CrK2O4Sc (space group R-3m, no. 166) / r2SCAN+U (remark: the magnetic order is undecided) / net magnetic moment μ: 0.38 μB per atom
FeIrMn4 (space group P-1, no. 2) / DFT-r2SCAN (remark: the magnetic order is undecided) / net magnetic moment μ: 0.00 μB per atom
CeLaLu2O6 (space group Pmc2_1, no. 26) / r2SCAN+U (remark: the magnetic order is undecided) / net magnetic moment μ: 0.10 μB per atom
CrFeGe2Hf2 (space group P2_1/m, no. 11) / DFT-r2SCAN / net magnetic moment μ: 0.00 μB per atom
Ni5V2O8F4 (space group P-1) / DFT-r2SCAN / net magnetic moment μ: 0.00 μB per atom
Br2CaClCs (space group P4/mmm, no. 123) / r2SCAN+rVV10 / net magnetic moment μ: 0.00 μB per atom
KLuO2 (space group P63/mmc) / DFT-r2SCAN / net magnetic moment μ: 0.00 μB per atom
Cl6Mn2V (space group P-31m, no. 162) / r2SCAN+U / net magnetic moment μ: 0.78 μB per atom
Br2H4O2Se (space group P1, no. 1) / r2SCAN+rVV10 / net magnetic moment μ: 0.00 μB per atom
AuCo6Fe4Zr (space group P4/mmm, no. 123) / DFT-PBE / net magnetic moment μ: 1.60 μB per atom
KTaTe3 (space group P6_3/mmc, no. 194) / DFT-r2SCAN / net magnetic moment μ: 0.00 μB per atom
KBaPt2As2 (space group P-6m2) / DFT-r2SCAN / net magnetic moment μ: 0.00 μB per atom
Ag2BaGeS4 (space group I-42m, no. 121) / r2SCAN+rVV10 / net magnetic moment μ: 0.00 μB per atom
rubidium metatitanate (space group Cmce, no. 64) / DFT-r2SCAN / net magnetic moment μ: 0.00 μB per atom
Cs2S3TeZn3 (space group Cm, no. 8) / r2SCAN+rVV10 / net magnetic moment μ: 0.00 μB per atom
Mn2Pt3Sb3Zr (space group C222, no. 21) / DFT-r2SCAN / net magnetic moment μ: 1.00 μB per atom
Al2C3Ta3Ti2 (space group R-3m, no. 166) / DFT-r2SCAN / net magnetic moment μ: 0.00 μB per atom
NiP2Si (space group Immm, no. 71) / DFT-r2SCAN / net magnetic moment μ: 0.00 μB per atom
As5La (space group P2_1/m, no. 11) / DFT-r2SCAN / net magnetic moment μ: 0.00 μB per atom
olivine-type HoLiO4Si / r2SCAN+rVV10 (remark: 4f moments left out) / net magnetic moment μ: 0.00 μB per atom
sulfur(II) bromide (space group R-3, no. 148) / r2SCAN+D4 / net magnetic moment μ: 0.00 μB per atom
Ca2HfO4 (space group Pbam, no. 55) / DFT-r2SCAN / net magnetic moment μ: 0.00 μB per atom
dirubidium hexafluoromanganate (space group Fm-3m, no. 225) / DFT-PBE / net magnetic moment μ: 0.00 μB per atom
AgCu3I4 (space group P-43m) / r2SCAN+rVV10 / net magnetic moment μ: 0.00 μB per atom